Calculated properties

Within rev-vdW-DF2, orthorhombic HgO is found to have a net magnetic moment μ of 0.0 μ_B/atom. BaHf4S8 (R-3m) was studied in r²SCAN, where its net magnetic moment μ equals 0.0 μ_B/atom. Within r²SCAN, Au2Al (Pnma) is found to have a net magnetic moment μ of 0.0 μ_B/atom. Li2LuYO4 (P4/mmm) was studied in r²SCAN, where its net magnetic moment μ equals 0.0 μ_B/atom. Within r2SCAN+rVV10, BaCN2 (I4/mcm) is found to have a net magnetic moment μ of 0.0 μ_B/atom. Within r2SCAN+rVV10, Li2BeF4 (I4/m) is found to have a net magnetic moment μ of 0.0 μ_B/atom. Within r2SCAN+rVV10, RbHgCrO4 (C2/m) is found to have a net magnetic moment μ of 0.0 μ_B/atom. CaNiAu2 (Cmcm) was studied in r²SCAN, where its net magnetic moment μ equals 0.0 μ_B/atom. Within r2SCAN+rVV10, BaGeF6 (R-3m) is found to have a net magnetic moment μ of 0.0 μ_B/atom. Y3MgN (Pm-3m) was studied in GGA-PBEsol, where its net magnetic moment μ equals 0.0 μ_B/atom. Within r2SCAN+rVV10, Cs2AgBr4 (I4/mmm) is found to have a net magnetic moment μ of 0.0 μ_B/atom. RbZnAlP2 (P63mc) was studied in r²SCAN, where its net magnetic moment μ equals 0.0 μ_B/atom. LiCuSe (Pca21) was studied in r²SCAN, where its net magnetic moment μ equals 0.0 μ_B/atom. Within rev-vdW-DF2, BaBiPo2Te (P21/m) is found to have a net magnetic moment μ of 0.0 μ_B/atom. KNaTeO3 (R3c) was studied in r2SCAN+rVV10, where its net magnetic moment μ equals 0.0 μ_B/atom. Within r²SCAN, ZrBeSi (P-6m2) is found to have a net magnetic moment μ of 0.0 μ_B/atom. Within r²SCAN, YScAu (Pnma) is found to have a net magnetic moment μ of 0.0 μ_B/atom. Within r2SCAN+rVV10, Sr3AsN (Cmcm) is found to have a net magnetic moment μ of 0.0 μ_B/atom. SnSb (P-3m1) was studied in vdW-DF-cx, where its net magnetic moment μ equals 0.0 μ_B/atom. Within r2SCAN+rVV10, Ca3GeS4 (R3m) is found to have a net magnetic moment μ of 0.0 μ_B/atom. Within r²SCAN, CsCu3S2 (P-3m1) is found to have a net magnetic moment μ of 0.0 μ_B/atom. Sr2In (I4/mmm) was studied in GGA-PBEsol, where its net magnetic moment μ equals 0.0 μ_B/atom. Ca2(CN2)F2 (P-1) was studied in HSE06, where its net magnetic moment μ equals 0.0 μ_B/atom. Within r²SCAN, Y4PtZn3 (Im-3m) is found to have a net magnetic moment μ of 0.0 μ_B/atom.